DD-PBE0 on HSE06 geometries gives the H–vacancy complex (H_i–V_Si) in α-quartz O2Si (charge state +1, total spin 1, approximate point group C1) a total hydrogen spin population of 0.00 electrons, a total oxygen spin population of 2.00 electrons and a total silicon spin population of 0.00 electrons. DFT-HSE06 predicts that interstitial H next to interstitial H in rutile TiO2 [P42/mnm] (charge +1, spin 1/2, about C1 symmetry) (remark: this charge is never the stable one) has a total hydrogen spin population of 0.00 electrons, a total oxygen spin population of 0.05 electrons and a total titanium spin population of 0.95 electrons. DD-PBE0 on HSE06 geometries predicts that the H–La complex (H_i–La_Hf) in baddeleyite-type HfO2 (q = +1, S = 1/2, approximately C1 symmetry) has a total hydrogen spin population of 0.00 electrons, a total hafnium spin population of -0.03 electrons, a total lanthanum spin population of 0.03 electrons and a total oxygen spin population of 1.00 electrons.